reaction NiCp(NO)* → Ni(cyclo[CCHCHCHCH])(NO)* + H* on Ni/Si-terminated NiSi(111) precovered with 2.6 H per nm², 1.16 nm² cell by harmonic transition-state theory on optB88-vdW//rev-vdW-DF2 (remark: the same calculation in rev-vdW-DF2 missed its lab check on clean surfaces' barriers; the layer rearranges into a higher form than its reference, and a lower one may exist; may be too fast, as any rise to the separated fragments isn't counted) -> log10 of the forward rate constant in s⁻¹ (200 °C) -2.6, log10 of the forward rate constant in s⁻¹ (300 °C) 0.2, log10 of the forward rate constant in s⁻¹ (400 °C) 2.2, log10 of the reaction probability per collision from the gas (300 °C, if the layer doesn't block it) 0.0
hydroxyl-covered monoclinic HfO2(001) with a bridging OH density of 7.6 × 10¹⁴ cm⁻², Mo atom (bonded to 2 O and 2 Cl, and to O of the surface) of intact adsorbed MoO2Cl2, coverage 0.95 per nm² by r²SCAN+rVV10 -> shortest bond length Mo-O 1.68 Å, longest bond length Mo-O 1.75 Å, shortest bond length Mo-Cl 2.28 Å, longest bond length Mo-Cl 2.61 Å, bond length Mo-O (to the surface) 1.92 Å, height above the adsorbate-free surface's top heavy atom 1.6 Å
gaseous Hf(allyl)(NMe2)3, name: (allyl)tris(dimethylamido)hafnium by binary-encounter-Bethe (BEB) theory on G0W0 levels//ωB97X-D3(BJ) (remark: not checked against measurements) -> total electron-impact ionization cross section at 8 eV 0.122 Å², total electron-impact ionization cross section at 10 eV 1.65 Å², total electron-impact ionization cross section at 12 eV 3.55 Å², total electron-impact ionization cross section at 15 eV 7.69 Å², total electron-impact ionization cross section at 20 eV 16.6 Å², total electron-impact ionization cross section at 30 eV 29.1 Å²
amorphous Ga2O3, O atom (bonded to 3 Ga at 1.81 to 1.97 Å) (the higher in coupling of 2 such), defect-free, quenched sample 7 by r²SCAN (remark: such values missed their lab check; a learned potential made the glass) -> quadrupole coupling C_Q of ¹⁷O 4.63 MHz, field-gradient asymmetry η 0.51
(0001)-oriented β-Si3N4 with 6.0 NH2 and 6.0 NH surface species per nm², band of the rock of NH2 bonded to Hf and Si (mixed with the Si-N stretch of NH2 bonded to Hf and Si; one mode per cell) at the reacting site before the step N-HfCl(NH2)2* + NH3 → N-Hf(NH2)3* + HCl (earlier: HfCl4 binds at N-H and loses Cl as HCl, then NH3 replaces the grafted group's Cl with NH2, releasing HCl (twice)), 1.5 nm² cell by r²SCAN+rVV10 (remark: such values missed their lab check in r2SCAN+rVV10; less sure, as it couples to atoms that were held) -> harmonic wavenumber 843 cm-1
a-InGaO (In:Ga = 1:5), In atom (with a share of the trapped electrons; neighbours O at 2.19, 2.22, 2.32 and 2.33 Å; nearest metal Ga at 2.78 Å; 2.63 Å from the defect) at interstitial H (charge -1; as a hydroxyl; nearest metals Ga at 2.4 Å, In at 2.6 Å, Ga at 2.7 Å, Ga at 2.9 Å and Ga at 2.9 Å) by HSE06 ΔSCF on r²SCAN geometries (remark: not checked against measurements; a learned potential made the glass; metals trap two of the electrons, and in HSE06 such forms are almost never as stable as charge +1; without the cell's charged background, about 0.2 eV higher per unit of positive charge) -> core-level In 3d binding-energy shift (relative to its element's mean in the defect-free film) -0.61 eV
reaction Ni(CH3CH(CH3)NCHCHNC(CH3)CH3)(iPr-dad)* → Ni(iPr-dad)* + CH3CH(CH3)NCHCHNC(CH3)CH3* on Al-terminated Ni2Al3(10-11), iPr-dad: 1,4-diisopropyl-1,4-diazabutadiene by harmonic transition-state theory on rev-vdW-DF2 (remark: this method missed its lab check on barriers; no saddle, as the path falls straight to the products; a reactant or product has no intact minimum) -> log10 of the backward rate constant in s⁻¹ (300 °C, per site at unit coverages) 2.5
CH3CNC(CH)CH2* → CH2C(CH)N* + CH3C* on the Al/Cu-terminated θ-CuAl2(101) surface by rev-vdW-DF2 (remark: this method missed its lab check; the surface itself rearranges) -> activation barrier from the adsorbed reactant 0.85 eV
amorphous In-Ga-Zn oxide (In:Ga:Zn = 3:2:1), O atom (bonded to 2 In, 1 Ga and 1 Zn at 1.90 to 2.31 Å), defect-free, quenched sample 8 by r²SCAN (remark: such values missed their lab check; a learned potential made the glass; the sign means little, as η is near 1) -> quadrupole coupling C_Q of ¹⁷O -2.00 MHz, field-gradient asymmetry η 0.93
α-cristobalite SiO2(101) with 4.9 single silanols per nm², O atom (in GeH3O3; bonded to O and Ge) of the adsorbed product of the step O-GeH3* + O3 → O-GeH2(OOOH)* (earlier: Ge2H6 binds at O-H and loses GeH3 as GeH4; GeH3 = germyl), coverage 0.61 per nm² by r²SCAN ΔSCF on r²SCAN+rVV10 geometries (remark: not checked against measurements; the product may have lower forms) -> core-level O 1s binding-energy shift (relative to O bonded to O in gaseous O3) -3.08 eV, initial-state part of the O 1s shift (relative to O bonded to O in gaseous O3) -1.31 eV, final-state (screening) part of the O 1s shift (relative to O bonded to O in gaseous O3) -1.77 eV
cubic Ni [#225], bound vacancy–boron pair, ferromagnetic, B next to 8 Ni by RPBE (remark: not checked against measurements) -> binding energy of interstitial B to the vacancy (positive if they attract, without zero-point energy) 0.71 eV, binding energy of interstitial B to the vacancy (positive if they attract, with zero-point energy) 0.78 eV
Eu-doped tetragonal (P42/nmc) ZrO2 with Eu on 12.5% of cation sites and compensating vacancies on 3.12% of O sites, stress-free, one quasi-random Zr28Eu4O62 cell by LDA (remark: not checked against measurements; 4f levels left out) -> calculated band gap (counting any defect levels) 3.91 eV
a-GaZnO (Ga:Zn = 1:1), O atom (bonded to 2 Ga and 2 Zn; 3.33 Å from the defect) at interstitial H (charge +1; as a hydroxyl; nearest metals Ga at 2.4 Å, Zn at 2.7 Å, Ga at 2.8 Å, Zn at 2.8 Å and Ga at 3.4 Å) by HSE06 on r²SCAN geometries (remark: such values missed their lab check; a learned potential made the glass) -> quadrupole coupling C_Q of ¹⁷O 2.03 MHz
hydroxylated hexagonal La2O3(0001) (10.0 OH/nm²), C atom (bonded to 3 H and C) of intact adsorbed acetic acid, coverage 0.83 per nm² by PBEsol ΔSCF on r²SCAN+rVV10 geometries (remark: its lab check passed, but had no case like this; one of several forms of this termination; the surface is metastable, as it has a lower form; at best metastable, as a reacted form is lower; a bond of the surface opens; a little less sure, as it converged slowly) -> core-level C 1s binding energy (from the vacuum level of the adsorbate-free surface, calibrated to one measured line) 288.92 eV
amorphous In-Ga-Zn oxide (In:Ga:Zn = 1:2:1), O atom (bonded to 1 Ga and 3 Zn; 3.01 Å from the defect) at interstitial H (charge -1; as a hydroxyl; nearest metals In at 2.5 Å, Zn at 2.6 Å, In at 2.7 Å, In at 2.7 Å and Zn at 2.8 Å) by r²SCAN (remark: such values missed their lab check; a learned potential made the glass; it may ionize in a larger cell; metals trap two of the electrons, and in HSE06 such forms are almost never as stable as charge +1; includes a lasting rearrangement of the glass) -> quadrupole coupling C_Q of ¹⁷O 2.11 MHz, field-gradient asymmetry η 0.51
single Cl adatom on bare rutile TiO2(110) by transition-state theory on PBEsol with r²SCAN+rVV10's prefactor (remark: the same calculation in r2SCAN+rVV10 missed its lab check on barriers; depends on the slab's thickness) -> rate per path of hopping in the easiest direction (25 °C) 2.6e+06 s⁻¹, rate per path of hopping in the easiest direction (100 °C) 4.5e+07 s⁻¹, rate per path of hopping in the easiest direction (250 °C) 1.2e+09 s⁻¹, rate per path of hopping in the easiest direction (400 °C) 7.2e+09 s⁻¹
cubic In2O3, interstitial Ni (Ni_i) diffusion, path: the lowest for long-range travel, charge +2 by PBEsol (remark: not checked against measurements) -> migration barrier 0.87 eV, migration volume (positive if pressure raises the barrier) 6.7 Å³
near-interfacial O_i defect in an a-ZrO2/a-Al2O3 stack, 4.4 Å into the amorphous ZrO2 from interface 2, bonded to 2 O + 1 Zr at charge +2, bonded to 3 Zr at charge -2 by HSE06 (remark: one site in one model) -> net spin moment (charge state +2) 0.00 μB, length of the O atom's shortest bond, to O (charge state +2) 1.407 Å, intrinsic atomic orbital (IAO) charge of the O atom (charge state +2) 0.00 e
reaction MoO2(acac)2* → MoO2(CH3C(O)CC(CH3)O)(acac)* + H* on Mo(110) precovered with 9.1 NH per nm², 1.75 nm² cell, acac: acetylacetonate by RPBE//rev-vdW-DF2 (remark: the layer rearranges into a higher form than its reference, and a lower one may exist; the layer has a lower arrangement that the search missed) -> activation barrier from the adsorbed reactant 0.89 eV
elementary step SiH2I2* → SiHI2* + H* on TaSi2(10-12) (Si termination) with N(CH3)2 pre-adsorbed at 3.9 per nm², 1.53 nm² cell by RPBE//rev-vdW-DF2 (remark: the surface itself rearranges; the layer rearranges into a higher form than its reference, and a lower one may exist; the barrier may be far too high, as the top wasn't joined to the reactant; no saddle, as the path falls straight to the products) -> energy of the proposed path's top above the separately adsorbed products 0.48 eV
cleavage of the Si–O bond by HF in water for the Si(OH)F2-OSiH3 cluster model of SiO2, 4 further explicit waters, etchant at 1 mol/L, associative path by LC-ωPBE-D3(BJ)/SMD//B3LYP-D4 (remark: this method missed its lab check) -> Gibbs energy barrier at 25 °C (largest rise from the reactants or any minimum reached first) 42.7 kJ/mol, log10 of the Eyring rate per bond in s⁻¹ (25 °C, 1 mol/L of etchant) 5.3
bimolecular oxidative-addition reaction between Ru(CH2CHCHCH2)(CO)2(g) and H2O(g) producing RuH(CH2CHCHCH2)(OH)(CO)2(g) by transition-state theory with Eckart tunneling on ωB97M-V//ωB97X-D3(BJ) (remark: this method missed its lab check on rates; part of the path wasn't followed, so the barrier may be higher; may be far slower at low pressure) -> log10 of the rate constant in cm³ molecule⁻¹ s⁻¹ (100 °C, high-pressure limit) -27.3, log10 of the rate constant in cm³ molecule⁻¹ s⁻¹ (200 °C, high-pressure limit) -24.4, log10 of the rate constant in cm³ molecule⁻¹ s⁻¹ (300 °C, high-pressure limit) -22.5, log10 of the rate constant in cm³ molecule⁻¹ s⁻¹ (400 °C, high-pressure limit) -21.2
reaction Ir(CH2CHCHCH2)(Cp)* + O* → Ir(CH2CHCCH2)(Cp)* + OH* on Ir(211) by harmonic transition-state theory on optB88-vdW//rev-vdW-DF2 (remark: the same calculation in rev-vdW-DF2 missed its lab check on barriers; the barrier may be far too high, as the path may not begin at the reactant's lowest pose) -> log10 of the forward rate constant in s⁻¹ (200 °C, per site at unit coverages) -4.8, log10 of the forward rate constant in s⁻¹ (300 °C, per site at unit coverages) -1.8, log10 of the forward rate constant in s⁻¹ (400 °C, per site at unit coverages) 0.4, log10 of the backward rate constant in s⁻¹ (300 °C, per site at unit coverages) -10.0
trigonal Ta2N [#162], interstitial Ar (Ar_i) diffusion, in the fastest direction, within the (001) plane, under 1 bar of Ar, as if the solution stayed dilute and no compound formed by r²SCAN + harmonic transition-state theory (remark: not checked against measurements; the lowest interstitial has a host atom off its site, which may take a high barrier to reach; in the undisturbed crystal it would dissolve less, bind to vacancies more strongly and perhaps move faster; the small cell strains the saddle, raising its energy) -> log10 of the permeability in atoms/(m s) (100 °C) -158.8, log10 of the permeability in atoms/(m s) (400 °C) -81.5, log10 of the permeability in atoms/(m s) (800 °C) -45.6
second transition state in the aqueous cleavage of the Sc-O bond of Sc(OH)2(H2O)-OSi(OH)3 (a cluster model of a silicate of Sc) by HF2⁻, 3 further explicit waters, etchant at 1 mol/L, a path on which the metal first binds the new group; at this point: Sc-F forms by B3LYP-D4/C-PCM -> Sc-O distance (bond to the leaving group) 2.008 Å, magnitude of the imaginary frequency 64 cm-1, Sc-F distance (forming bond) 3.230 Å, angle between the forming bond and the bond to the leaving group 75 degrees
Zr at the Σ7 (0001) twist grain boundary in hcp Ru, substituting on the most open Ru site, one solute atom per 1.33 nm² by r²SCAN (remark: this method missed its lab check) -> segregation energy from a substitutional site in bulk Ru (negative if bound) -0.62 eV
crystalline BAs (F-43m) containing 6.25 Si_B impurities per hundred B sites (2.3×10²¹ cm⁻³), periodic array of neutral dopants, at the undoped r2SCAN lattice, no spin-orbit coupling by r²SCAN (remark: the same calculation in HSE06 missed its lab check) -> calculated change in the band gap (undoped host with as many electrons in jellium) -0.019 eV, optical effective mass (undoped host with as many electrons in jellium) 0.404 m_e, unscreened plasma energy (undoped host with as many electrons in jellium) 2.79 eV
gas-phase dissociative ionization e⁻ + W(CO)4(NMe3) → W(CO)4 + NMe3⁺ + 2 e⁻ by B2GP-PLYP-D3(BJ)//ωB97X-D3(BJ) (remark: not checked against measurements) -> thermochemical threshold energy at 0 K 9.66 eV
[Fe(C5H8NO4)(OH)(H2O)3]⁺ in aqueous solution, octahedral, sextet, ligand bound by 1 amine N and 1 carboxyl O, protonated at carboxyl O; ligand, in any protonation state: L-glutamate by ωB97M-V/SMD//B3LYP-D4 with no outer waters -> HOMO energy -9.905 eV, LUMO energy (may be a diffuse state) -0.993 eV, continuum solvation energy -374.5 kJ/mol, dipole moment (about the center of mass) 11.33 D
the first intermediate in the aqueous cleavage of the Ge-O bond of Ge(OH)3-OSiH3 (a cluster model of SiGe's oxide) by HF, no further explicit waters, etchant at 1 mol/L, associative path; at this point: adduct by ωB97M-V/SMD//B3LYP-D4 -> Ge-O Wiberg bond order (bond to the leaving group) 0.71, intrinsic atomic orbital charge on the central Ge 1.80 e, intrinsic atomic orbital charge on the leaving O -0.98 e, Ge-F Wiberg bond order (new bond) 0.53
reaction Hf(MeCp)2(CH3)* → Hf(MeCp)(CH3)* + (MeCp)* on Hf/N-terminated HfN(100) by r²SCAN+rVV10//rev-vdW-DF2 (remark: the same calculation in rev-vdW-DF2 missed its lab check; DFT didn't follow the whole path) -> activation barrier from the adsorbed reactant 0.86 eV
TaB2 [P6/mmm], interstitial Fe by PBEsol on r²SCAN geometries (remark: not checked against measurements; it pushes an atom of B off its site) -> solution energy (against bulk Fe) 4.43 eV